Compound & Space group & System & Functional & Remark & Result \\
\hline
FeNbSe$_{4}$ & P2/m, No. 10 & at 2 gigapascals & rev-vdW-DF2 & - & density of states within about 0.2 eV of the Fermi level 0.563 states/eV per atom; spin polarisation near the Fermi level -37.73 %; largest spin moment on one atom 0.747 μB \\
TaSnSe4 & - & sheet & DFT (LDA) & - & density of states within about 0.2 eV of the Fermi level 0.502 states/eV per atom \\
Au$_{2}$Ga & I4/mmm, No. 139 & - & DFT (LDA) & - & density of states within about 0.2 eV of the Fermi level 0.319 states/eV per atom; mean Fermi velocity 10.03 10⁵ m/s \\
TaInS2 & P-6m2 & - & AM05 & - & density of states within about 0.2 eV of the Fermi level 0.312 states/eV per atom; mean Fermi velocity 5.094 10⁵ m/s \\
rhombohedral Bi & R-3m & +3% uniaxial strain along [1-100], other dimensions held & DFT (PBEsol) & doubtful & density of states within about 0.2 eV of the Fermi level 0.085 states/eV per atom \\
Ni$_{3}$RuSi$_{2}$ & P$\bar{3}$m1, No. 164 & - & PW91 & doubtful: the average over energy may be far from the value at the Fermi level itself, and can even change the other way & density of states within about 0.2 eV of the Fermi level 0.586 states/eV per atom \\
ZrSi & P63/mmc & +1.6% biaxial strain in the (0001) plane & DFT (PBE) & doubtful: the k-mesh, or the interpolation on it, may be too coarse & density of states within about 0.2 eV of the Fermi level 0.337 states/eV per atom; mean Fermi velocity 4.240 10⁵ m/s \\
B$_{4}$SnZn & Pmmm, No. 47 & - & DFT (PBEsol) & - & density of states within about 0.2 eV of the Fermi level 0.220 states/eV per atom \\